Simulation summary

Q: What does hybrid DFT (HSE06) give for O8W3Zn2 (P63mc) (temperature: 300)?
A: The lattice thermal conductivity along c at 300 K by the Boltzmann equation in HSE06 is 6.53 W/(m K).

Task: estimate the r2SCAN+U result for Ag4Co2MnNiO8 (P2/m) (temperature: 300) (remark: without scattering by spins).
Answer: lattice thermal conductivity in its best direction at 300 K by the Boltzmann equation in r2SCAN+U 39.91 W/(m K), mean lattice thermal conductivity with one isotope of each element at 300 K by the Boltzmann equation in r2SCAN+U 33.50 W/(m K), lattice thermal conductivity along a at 300 K by the Boltzmann equation in r2SCAN+U 30.77 W/(m K), lattice thermal conductivity along b at 300 K by the Boltzmann equation in r2SCAN+U 39.91 W/(m K) and lattice thermal conductivity along c at 300 K by the Boltzmann equation in r2SCAN+U 29.48 W/(m K)

Q: What does DFT (r2SCAN) give for Be2Nb3Si2 (Immm) (spin-orbit: if heavy)?
A: The phonon-limited resistivity at 300 K along the best direction in r2SCAN, with any correction for spin-orbit coupling is 16.40 μΩ cm, the ratio of the highest to the lowest resistivity by direction in r2SCAN, with any correction for spin-orbit coupling is 1.21, the phonon-limited resistivity at 77 K by Ziman's formula in r2SCAN, with any correction for spin-orbit coupling is 1.79 μΩ cm, the rise of the phonon-limited resistivity with temperature at 300 K in r2SCAN, with any correction for spin-orbit coupling is 0.406 % per K, the Drude lifetime of the electrons at 300 K in r2SCAN, with any correction for spin-orbit coupling is 17.3 fs and the plasma energy in r2SCAN, with any correction for spin-orbit coupling is 3.99 eV.

Q: What does hybrid DFT (HSE06) give for TbBiO3 (R-3) (remark: with spin-orbit coupling)?
A: The energy above competing phases is 97 meV/atom.

Q: What does r2SCAN+rVV10 give for the (111) surface of Rb2SnCl2F2 (Pnma)?
A: The surface energy is 0.25 J/m².

Task: estimate the DFT (r2SCAN) result for the AuRa (001) surface (Pnma).
Answer: surface energy 0.39 J/m²

Q: What does DFT (r2SCAN) give for BNSc3 (Cmcm)?
A: The bulk modulus is 125 GPa.

Task: estimate the DFT (r2SCAN) result for the zeta-Fe2N-type CV2 (121) surface.
Answer: surface energy 3.12 J/m²

Q: What does r2SCAN+U give for murdochite-type Cu6O8Pb (temperature: 300, grain: 50) (remark: without scattering by spins)?
A: The lattice thermal conductivity in its best direction at 300 K by the Boltzmann equation in r2SCAN+U is 15.47 W/(m K), the mean lattice thermal conductivity with one isotope of each element at 300 K by the Boltzmann equation in r2SCAN+U is 15.85 W/(m K), the lattice thermal conductivity along a at 300 K by the Boltzmann equation in r2SCAN+U is 15.47 W/(m K), the lattice thermal conductivity along b at 300 K by the Boltzmann equation in r2SCAN+U is 15.47 W/(m K) and the lattice thermal conductivity along c at 300 K by the Boltzmann equation in r2SCAN+U is 15.47 W/(m K).

Q: What does DFT (r2SCAN) give for SrGe2As2 (P42mc)?
A: The bulk modulus is 51 GPa.

Task: estimate the r2SCAN+rVV10 result for Bi3Na2Tl (P-3m1).
Answer: formation energy -0.16 eV per atom

Task: estimate the r2SCAN's bands fitted to HSE06's (with spin-orbit coupling) result for As2CuLuZn (P3m1) (temperature: 900, bands: hse06, carriers: holes, doping: 19).
Answer: band gap of the bands used, in HSE06 with spin-orbit coupling 0.46 eV